theta-TaN in P-6m2, +1.5% uniaxial strain along [0001]
functional: r²SCAN+SOC
electronic density of states near the Fermi level (within about 0.2 eV): 0.017 states/eV per atom
energy relative to the unstrained structure: 5.993 meV per atom
uniaxial tensile stress (negative in compression): 11.80 GPa

Ti$_{2}$AlN in P6$_{3}$/mmc, no. 194, under 10 GPa pressure
functional: PW91
electronic density of states near the Fermi level (within about 0.2 eV): 0.446 states/eV per atom

rock-salt ScN in Fm-3m
functional: DFT-PBEsol
electronic density of states near the Fermi level (within about 0.2 eV): 0.031 states/eV per atom
G$_{H}$: 166.4 GPa
VRH Young's modulus: 396.4 GPa
C$_{11}$: 429.4 GPa
C$_{12}$: 106.4 GPa
C$_{44}$: 169.7 GPa

V$_{3}$NbN$_{4}$ in Pm$\bar{3}$m, no. 221
functional: DFT-r2SCAN
electronic density of states near the Fermi level (within about 0.2 eV): 0.827 states/eV per atom

Ta$_{2}$RuAl$_{5}$ in P4/mmm, no. 123
functional: LAK
electronic density of states near the Fermi level (within about 0.2 eV): 0.461 states/eV per atom

TiWVC in P6$_{3}$mc, no. 186
functional: DFT-PBEsol
electronic density of states near the Fermi level (within about 0.2 eV): 1.073 states/eV per atom

VSc in Pm$\bar{3}$m, no. 221
functional: DFT-PBEsol
remark: not the ground state
electronic density of states near the Fermi level (within about 0.2 eV): 1.197 states/eV per atom
Fermi velocity averaged over the Fermi surface: 2.789 10⁵ m/s
spin polarization ratio near the Fermi energy: 12.58 %
maximum spin magnetic moment on a single atom: 2.179 Bohr magnetons

CsCl-type LaZn
functional: DFT-PBEsol
electronic density of states near the Fermi level (within about 0.2 eV): 1.005 states/eV per atom
Fermi velocity averaged over the Fermi surface: 4.412 10⁵ m/s
Drude plasma energy ħω_p averaged over directions: 5.073 eV
ρ$_{0λ}$ averaged over transport directions: 10.64 10⁻¹⁶ Ω m²